Task: estimate the r2SCAN+rVV10 result for H2O adsorbed on a full inhibitor layer of pyridine (bound by pyridine → C5H4N* + ½ H2; 4.7 per nm²) on W (110), bare (1.48 nm² periodic slab model).
Answer: closest approach of the molecule's O to any surface W atom 2.19 Å and net QTAIM (Bader) charge of the adsorbed species -0.03 e

Q: What does r2SCAN+rVV10 give for tetraisopropoxohafnium adsorbed on amorphous WO3, OH coverage 4.1 nm⁻² (native WOx model) (1.46 nm² periodic slab model) (remark: one patch of a glass that a learned potential made)?
A: The closest approach of the molecule's O to any surface W atom is 2.03 Å, the closest approach of the molecule's Hf to any surface O atom is 2.18 Å, the maximum Hf-O bond elongation upon adsorption is 18 % and the net QTAIM (Bader) charge of the adsorbed species is 0.28 e.